We ran RPBE on rescaled r²SCAN geometries on the O–vacancy complex in Ru (P6₃/mmc) (vacancies in equilibrium, under 1 bar of O2, if no compound forms) (remark: not checked against measurements) and found that its log10 of the oxygen solubility (atoms per host atom) at 100 °C is -27.8, its log10 of the oxygen solubility (atoms per host atom) at 400 °C is -17.4 and its log10 of the oxygen solubility (atoms per host atom) at 800 °C is -12.5. When a Zn atom (neighbours O at 1.91, 2.01, 2.03 and 2.06 Å; nearest metal Zn at 2.74 Å; 5.19 Å from the defect) at an O vacancy (charge +1; the missing O was bonded to 4 Zn; nearest metals Zn at 1.6 Å, Zn at 2.1 Å, Zn at 2.7 Å, Zn at 2.7 Å and Ga at 3.2 Å) in amorphous Ga-Zn-O with Ga:Zn = 1:5 is calculated with r2SCAN meta-GGA (remark: a learned potential made the glass; this form is never the stable one in HSE06), the s-projected atomic spin population (PAW sphere) is 0.002 electrons, the p-orbital spin population in the atom's PAW sphere is 0.001 electrons and the d component of the site-projected spin magnetisation (PAW sphere) is 0.002 electrons. When the [1-10] step on the (110) surface of Ru-Al compound RuAl (Pm-3m) (unreconstructed, one layer high, from the vicinal (3 3 -1) surface with terraces 8.9 Å wide, lowest-energy edge termination in PBEsol at midway chemical potentials, whose least coordinated atom is Al with 7 neighbours, with 0.5 more Al atoms per period than the crystal and its terraces would have, for the Al atom with 13 neighbours within 3.09 Å) is calculated with DFT (PBEsol), the displacement Δz from the ideal bulk site along the outward normal of the vicinal surface is 0.02 Å and the average change from bulk in the lengths of bonds to neighboring atoms is -0.2 %. When a Ga atom (bonded to 5 O; 3.25 Å from the defect) at an O vacancy holding one H (charge +1; as H on metal; the missing O was bonded to 3 Ga; nearest metals Ga at 1.9 Å, Ga at 2.4 Å, Ga at 2.6 Å, Ga at 3.0 Å and Zn at 3.3 Å) in amorphous Ga-Zn oxide (Ga:Zn = 2:1) is calculated with r2SCAN meta-GGA (remark: such values missed their lab check; a learned potential made the glass; includes a lasting rearrangement of the glass), the ⁷¹Ga QCC (C_Q) is -9.6 MHz and the electric-field-gradient (EFG) asymmetry η is 0.41.